| Formula | System | Method | Remark | Result |
|---|---|---|---|---|
| interstitial O near the interface of SiO2 on Si0.75Ge0.25(001) strained to Si | 0.1 Å into the Si0.75Ge0.25 from interface 1, bonded to 2 Si at charge 0, bonded to 2 Si at charge -2 | r²SCAN | one site in one model; its rebonding leaves an atom further out short of a bond; the same calculation in HSE06 missed its lab check | effective correlation energy U (negative for negative-U behavior), charge state -1 -2.58 eV |
| H interstitial near where pseudomorphic In0.5Ga0.5As meets the (001) face of InP | 3.4 Å into InP from interface 1, charge +1 configuration bonded to 1 P, charge -1 configuration bonded to 1 In | r²SCAN | one site in one model; its depth differs with its charge; the same calculation in HSE06 missed its lab check | effective correlation energy U (negative for negative-U behavior), charge state 0 -0.55 eV |
| interstitial O near the interface of amorphous ZrO2 on amorphous Al2O3 | 4.4 Å into the amorphous ZrO2 from interface 2, bonded to 2 O + 1 Zr at charge +2, bonded to 3 Zr at charge -2 | r²SCAN | one site in one model; includes a wider rearrangement of the stack; the defect moves or rebonds away from this site; its depth differs with its charge; the same calculation in HSE06 missed its lab check | effective correlation energy U (negative for negative-U behavior), charge state -1 -0.13 eV |
| interstitial O near the interface of SiO2 on the polar faces of 4H-SiC | 0.3 Å into the 4H-SiC from interface 1, the Si face, (0001), of 4H-SiC against SiO2, bonded to 1 C + 1 Si at charge 0, bonded to 2 Si at charge -2 | r²SCAN | one site in one model; its rebonding leaves an atom further out short of a bond; the defect moves or rebonds away from this site; its depth differs with its charge; the same calculation in HSE06 missed its lab check | effective correlation energy U (negative for negative-U behavior), charge state -1 -1.60 eV |
| V_Ga near the interface of SiO2 on the polar faces of Al0.25Ga0.75N | 0.8 Å into the Al0.25Ga0.75N from interface 1, the metal face, (0001), of Al0.25Ga0.75N against SiO2, at a site bonded to 3 N + 1 O | HSE | one site in one model; the defect moves or rebonds away from this site; includes a wider rearrangement of the stack; not converged with the cell's size; this method missed its lab check | effective correlation energy U (negative for negative-U behavior), charge state +3 1.94 eV; effective correlation energy U (negative for negative-U behavior), charge state +2 0.31 eV |
| interstitial H near the interface of nitrided SiO2 on Si(110) | within amorphous SiO2, 5.1 Å off interface 2, attached to 1 O in charge state q = +1, to 1 Si in charge state q = -1 | r²SCAN | one site in one model; its depth differs with its charge; the same calculation in HSE06 missed its lab check | effective correlation energy U (negative for negative-U behavior), charge state 0 -1.83 eV |
| interstitial O in amorphous InGaZnO4 (cooled at 270 K/ps) | at a site where it rests at charge 0 as a peroxide ion, with O bonded to Zn at 1.94 Å, Zn at 1.98 Å, and O bonded to Zn at 1.93 Å, In at 2.15 Å | r²SCAN | a learned potential made the glass; not checked against measurements, and a related check on crystals missed; a single hole may be bound too weakly; one site in one model; includes a lasting rearrangement of the glass | effective correlation energy U -0.23 eV |